Simulation summary

With r2SCAN+rVV10, we obtain for vanadium on W's site in free-standing monolayer WSi2N4 a lowest-energy charge state for a mid-gap Fermi level of -1 e. Calculations on zirconium nitride (ZrN) (Fm-3m, no. 225) (under a constant hydrostatic tension of 2 GPa, in tension along [100], other stresses relaxed, stress and strain counted from the hydrostatic state) with GGA-PBEsol (remark: past the first instability in r2SCAN) yield a true stress in tension at 10% strain of 29.4 GPa, a true stress in tension at 12.5% strain of 30.0 GPa and a true stress in tension at 15% strain of 29.1 GPa. Calculations on Os on Zr's site in monoclinic ZrO2 (P21/c) (charge -1, spin 1/2, about C1 symmetry, nucleus: Zr with 7 O at 2.04 to 2.29 Å, 3.34 Å from the atom with the most spin) with PBEsol on HSE06 geometries (remark: hardly checked against measurements for such a metal; the isotropic part lacks core polarization) yield a ⁹¹Zr dipolar hyperfine term T (A∥ = a_iso + 2T) of -0.90 MHz. Calculations on the N-Ge pair (N_i–Ge_Al) in w-aluminum nitride (charge -1, spin 1/2, about Cs symmetry, nucleus: Al with 4 N at 1.87 to 1.89 Å, 4.94 Å from the atom with the most spin, mean of 2 alike) with HSE (remark: this charge is never the stable one; the isotropic part lacks core polarization) yield an a_iso(²⁷Al) of 15.0 MHz and a ²⁷Al dipolar hyperfine coupling b (A_∥ = a_iso + 2b) of 0.80 MHz. Calculations on an O interstitial (O_i) in niobium nitride (NbN) (P-6m2, no. 187) (under 1 bar of O2, if no compound forms) with r2SCAN+rVV10 on rescaled r2SCAN geometries (remark: not checked against measurements) yield a log₁₀ solubility of O (O/host atomic ratio) at 100 °C of -7.0, a log₁₀ solubility of O (O/host atomic ratio) at 400 °C of -6.3 and a log₁₀ solubility of O (O/host atomic ratio) at 800 °C of -5.9. Calculations on an O dangling bond (backed by two Hf) with F in place of the O near the interface of amorphous HfO2 on monolayer WS2 (1.5 Å into the amorphous HfO2 from interface 2) with r2SCAN+rVV10 (remark: one site in one model; not checked against measurements) yield a passivation reaction energy (negative if exothermic) exchanging atoms with F2 molecules and O2 molecules (Fermi level at mid-gap of monolayer WS2) of -2.18 eV. With r²SCAN, we obtain for Ga on As's site next to O on As's site in zinc-blende GaAs (F-43m) (charge +1) (remark: such values missed their lab check, which had only other elements; the ground state's spin is unsure; one k-point can split like atoms by about 0.3 eV) a ΔE_B(Ga 2p) w.r.t. perfect bulk (initial-state approx., 1 atom, 3.8 Å from defect center) of 0.56 eV and a ΔE_B(Ga 2p) w.r.t. perfect bulk (initial-state approx., 1 atom, 4.3 Å from defect center) of 0.30 eV. With rev-vdW-DF2, we obtain for SiI4 on a distorted clean cubic TaN(100) surface (coverage 0.65 per nm², reacted: split into SiI2 (on Ta) and 2 × I (on Ta), 2 I-Si bonds opened) (remark: the same calculation in r2SCAN+rVV10 missed its lab check; the thin slab distorts; the surface is metastable, as it has a lower form; other products may be lower) an energy change on reactive adsorption of the gas-phase molecule (negative if exothermic) of -5.16 eV. With r2SCAN (VASP), we obtain for Ga substituting for B at the (111) coherent twin boundary in boron arsenide (BAs) (F-43m, no. 216) (a rotation twin, charge 0) (remark: not checked against measurements; no larger than its uncertainty) a change in the fault energy per 1% of sites (of the B sites, estimated for a dilute random solution) of 0.0 mJ/m². With DD-PBE0 on HSE06 geometries, we obtain for Sc at the Hf position (Sc_Hf) in HZO (HfZrO4) (Pc, no. 7) (polar orthorhombic phase, Hf and Zr in alternate (001) planes, charge 0, spin 1/2, about C1 symmetry, nucleus: O with 1 Sc at 2.16 Å, 1 Hf at 2.25 Å and 1 Zr at 2.27 Å, with the most spin) (remark: a lower, rearranged state exists) a ¹⁷O A_iso of -42.6 MHz, a ¹⁷O anisotropic hfi parameter (A∥ − a)/2 of -119 MHz, a nuclear quadrupole coupling constant of ¹⁷O of -13.6 MHz and a ∫(ρ↑ − ρ↓) dV over the atom's Voronoi cell of 0.794 electrons. Calculations on Zn2SnO4 (P4122) with 12.5% Ga substitution for Zn (3.1×10²¹ cm⁻³) (periodic array of neutral dopants, site beside 6 O, at the undoped r2SCAN lattice, site symmetry 2, no spin-orbit coupling) with TASK on r2SCAN geometries (remark: the same calculation in HSE06 missed its lab check; another form is close in energy, and other methods may prefer it) yield a rigid-band optical mass m*_opt along c of the undoped crystal at matched electron density of 0.599 m_e and a rigid-band optical mass m*_opt perpendicular to c of the undoped crystal at matched electron density of 0.630 m_e. With rev-vdW-DF2, we obtain for the band of the Si-B stretch of BH2 bonded to Si and Sn (one mode per cell) at the reacting site after the step BH3(g) → BH2* + H* (at the two atoms of one dimer (bare Si and bare Sn)) on bare silicon (001) surface with a 2×1 reconstruction (2.4 nm² cell) (remark: the product may have lower forms) a ⟨d⟩ of the stretching bonds of 2.079 Å. Calculations on the Ti-Sn pair (Ti_Hf–Sn_Hf) in m-hafnia (charge +1, spin 1/2, about C1 symmetry, nucleus: O with 3 Hf at 2.15 to 2.24 Å and 1 Ti at 2.24 Å, 2.83 Å from the atom with the most spin) with r2SCAN on HSE06 geometries (remark: in a test radical the isotropic part was over 25% off the all-electron value) yield a ¹⁷O A_iso of -3.73 MHz and a ¹⁷O anisotropic hfi parameter (A∥ − a)/2 of -3.76 MHz. With optB88-vdW//rev-vdW-DF2, we obtain for the dissociation of adsorbed CCO into adsorbed C2 and O on O-precovered Mo(321) (18.9 O atoms per nm²) (1.11 nm² cell) (remark: the same calculation in rev-vdW-DF2 missed its lab check on clean surfaces' barriers; the surface itself rearranges; the layer rearranges into a lower form than its reference; an adsorbed state may be short-lived; the layer has a lower arrangement that the search missed; the barrier may be too high, as the path starts above the reactants' lowest state; counts from the reactant's rearranged layer; the top may be too high, as its layer is in a higher form than the reactant's; may include a further rebuilding of the surface) an activation energy from the adsorbed reactant of 3.50 eV. Calculations on an H atom (of a hydroxyl; nearest O at 0.988 and 1.77 Å; its O has In at 2.25 Å (which has 6 O), In at 2.26 Å (5 O), In at 2.39 Å (6 O)) at interstitial H (charge -1; as a hydroxyl; nearest metals In at 2.6 Å, In at 2.8 Å, In at 2.8 Å, In at 2.8 Å and In at 3.2 Å) in amorphous InZnO_x (In/Zn = 2/1) with r²SCAN (remark: such values missed their lab check, which had only other elements; a learned potential made the glass; it may ionize in a larger cell; metals trap two of the electrons, and in HSE06 such forms are almost never as stable as charge +1; includes a lasting rearrangement of the glass) yield a ²H quadrupolar coupling constant (C_Q) of 0.223 MHz and an EFG asymmetry parameter η of 0.01. With r²SCAN, we obtain for a vacancy of N next to interstitial H in β-Si3N4 (P63/m) (on the N site with 3 Si neighbours at a mean 1.74 Å, net spin 1 μB at charge -1 and 0 μB at charge -2, in a metastable form at charge -2) (remark: one charge is never the lowest (negative U); this method missed its lab check) an ε(-1/-2) − E_v of 3.42 eV and an E_c − ε(-1/-2) of 1.57 eV. Calculations on a Ga atom (bonded to 4 O; 3.99 Å from the defect) at an O vacancy (charge +2; the missing O was bonded to 3 In and 1 Zn; nearest metals Zn at 2.1 Å, In at 2.2 Å, In at 2.4 Å, In at 2.6 Å and In at 3.5 Å) in amorphous multicomponent oxide with In, Ga and Zn cations in a mole ratio of 2:1:3 with r²SCAN (remark: not checked against measurements; a learned potential made the glass; includes a lasting rearrangement of the glass; without the cell's charged background, about 0.2 eV higher per unit of positive charge; with the core hole its sign may differ) yield an initial-state Ga 1s core-level binding energy shift relative to the Ga average in the defect-free film of 0.40 eV and an initial-state Ga 1s core-level shift (CLS) from the same atom's binding energy in the pristine structure of 0.20 eV. Calculations on one B atom on suspended h-BN monolayer with 6 O atoms substituted at the rim of a four-atom vacancy made of one N and its three neighbours with r2SCAN+rVV10 (remark: the top is that of leaving the landing site, not of the opening itself; changing places with one of the sheet's atoms may be far easier) yield a zero-point energy correction to the permeation barrier from the adsorption site of -0.11 eV. Calculations on an ordered monolayer of the amine C4H11N (R-NH2 → RNH2*, R = butyl) on bare rutile SnO2(110) with BEEF-vdW on rev-vdW-DF2 geometries (remark: this kind of calculation missed its lab check; sensitive to the slab's thickness; at one density or more, not every molecule is bonded to the surface) yield an energetically most favorable coverage on a per-molecule basis (out of 2.33, 3.11 and 4.66) of 2.33 molecules/nm². With r²SCAN, we obtain for an O atom (bonded to 4 In; 3.98 Å from the defect) at interstitial H (charge -1; as a hydroxyl; nearest metals In at 2.5 Å, In at 2.7 Å, In at 2.7 Å, In at 2.7 Å and In at 2.8 Å) in amorphous InGaO_x (In/Ga = 2/1) (remark: such values missed their lab check; a learned potential made the glass; metals trap two of the electrons, and in HSE06 such forms are almost never as stable as charge +1; includes a lasting rearrangement of the glass) a ¹⁷O quadrupole coupling C_Q (eQV_zz/h) of 2.13 MHz and an EFG asymmetry parameter η of 0.85. With optB88-vdW on rev-vdW-DF2 geometries, we obtain for an ordered monolayer of the alkyne C12H5F17 (R-C≡CH → RCC* + ½ H2, R = 1H,1H,2H,2H-perfluorodecyl) on bare Ta(110) (2.61 molecules per nm², 1 per cell) (remark: not checked against measurements; noisy by about 0.05 eV) a work function Φ of the uncoated substrate of 4.99 eV. Calculations on Hf-substituted 2H-MoTe2 (P63/mmc, 4.17% of Mo replaced, N_Hf = 5.4×10²⁰ cm⁻³) (bulk layered crystal, periodic array of neutral dopants, at the undoped r2SCAN+rVV10 lattice, site symmetry mm2, no spin-orbit coupling) with LAK on r2SCAN+rVV10 geometries (remark: not checked against measurements; another form is close in energy, and other methods may prefer it) yield a shift on doping of the fourth-lowest level into which the valence band edge splits (minority spin) of 0.324 eV and a spectral weight of the fourth-lowest level into which the valence band edge splits (minority spin) of 37 %. With r2SCAN+rVV10//rev-vdW-DF2, we obtain for Rh(Me-amd)(CO)2* → Rh(CH3NC(CH3)NCH2)(CO)2* + H* on Rh(111) with 5.1 C2H5 nm⁻² preadsorbed (1.57 nm² cell, Me-amd: N,N'-dimethylacetamidinate) (remark: the same calculation in rev-vdW-DF2 missed its lab check on clean surfaces' barriers; the slab's lower magnetic state isn't used) a ΔE_TS relative to the clean surface (gas-phase reference for both) of 2.22 eV. Calculations on the short-circuited TaN(111)/wz-Al0.86Sc0.14N(0001)/TaN(111) heterostructure with each electrode terminated by its N plane (8 cation planes thick, ordered alloy with zigzag chains of the rarer cation, rock-salt TaN strained to fit the film, abrupt single-domain model) with PBEsol on r2SCAN+rVV10 geometries (remark: the same calculation in r2SCAN+rVV10 missed its lab check; an electrode reconstructed; includes any change in the interface's bonding) yield a change in electron barrier height on polarisation reversal (pointing away from the electrode minus towards it) of 0.07 eV. Calculations on Mo on In's site next to interstitial O in bixbyite In2O3 (Ia-3) (charge +1, on the In site with 6 O at 2.13 to 2.23 Å, atom: O with 1 Mo at 1.92 Å and 3 In at 2.27 to 2.38 Å, 1.9 Å from the defect) with r²SCAN yield a ground-state Bader charge of O of -1.19 e and a Δq_Bader(O) relative to the pristine bulk of 0.10 e. Calculations on wurtzite AlN co-doped with Ca (8.33% of cation sites) and Sn (8.33% of cation sites) (stress-free, one quasi-random Al40Ca4Sn4N48 cell, lowest unconstrained path found for polarization reversal in 48 formula units) with DFT-LDA (remark: not checked against measurements) yield a ferroelectric switching barrier of 78.2 meV per formula unit. Calculations on the reaction SiH4* → SiH3* + H* on Si-terminated Mo3Si(110) precovered with 6.7 I per nm² (1.35 nm² cell) with harmonic transition-state theory on RPBE//rev-vdW-DF2 (remark: the layer rearranges into a higher form than its reference, and a lower one may exist) yield a log10(k_rev/s⁻¹) at 300 °C, per site at unit coverages of 9.4 and a log₁₀ of the reaction probability per gas-surface collision at 300 °C, without blocking by the layer of -16.9. With G0W0@ωB97X-D3(BJ)//ωB97X-D3(BJ), we obtain for gaseous nPrSH (name: 1-propanethiol) (remark: not checked against measurements) a binding energy of occupied level 10 counted down from the HOMO, degenerate levels counted once of 21.4 eV, a binding energy of occupied level 11 counted down from the HOMO, degenerate levels counted once of 23.5 eV and a binding energy of occupied level 12 counted down from the HOMO, degenerate levels counted once of 25.7 eV. Calculations on one N2 molecule in amorphous phase of As2Se3 (at one cell's lowest site, centred 2.8 Å from the nearest atom of the undisturbed glass, closest contact N to As 3.12 Å) with r2SCAN+rVV10 (remark: not checked against measurements; a learned potential made the glass) yield an insertion energy (from the gas phase, negative when bound) of -0.10 eV and a zero-point correction to the dissolution energy of 0.03 eV. Calculations on the N-Be pair (N_B–Be_B) in h-boron nitride (at the measured lattice, charge 0, spin 1/2, about Cs symmetry, nucleus: B with 3 N at 1.43 to 1.48 Å, 2.47 Å from the atom with the most spin) with PBEsol on HSE06 geometries yield an isotropic hyperfine parameter a for ¹¹B of -2.33 MHz, an A_dip(¹¹B) (A∥ = A_iso + 2A_dip) of 0.46 MHz, a C_Q(¹¹B) of 3.14 MHz and a ∫(ρ↑ − ρ↓) dV over the atom's Voronoi cell of 0.014 electrons. With rev-vdW-DF2, we obtain for an ordered monolayer of the amine C8H19N (R-NH2 → RNH2*, R = octyl) on uncoated GaN(10-10) substrate (4.06 molecules per nm², 2 per cell) (remark: this kind of calculation missed its lab check; such changes were mostly too negative; protons moved, so the layer isn't quite the equation's product) a change in work function after coating, taken as the vacuum-level step with band bending neglected of -1.58 eV. Calculations on solid Cr(C11H14)(CO)3 (C11H14 has SMILES CC1Cc2ccccc2C1C) (molecular crystal, space group P212121, 4 formula units per primitive cell) with rev-vdW-DF2 (remark: this method missed its lab check on differences between like compounds; melting and decomposition are ignored; this method overstates metal-organics' vapor pressures, on average over tenfold; this functional's sublimation energies depend on the pseudopotentials) yield a log10 of the vapor pressure in Pa at 25 °C of -2.0, a log10 of the vapor pressure in Pa at 50 °C of -0.5, a log10 of the vapor pressure in Pa at 100 °C of 1.8, a log10 of the vapor pressure in Pa at 150 °C of 3.5 and a subl. temp. (VP = 1 mmHg) of 382 K.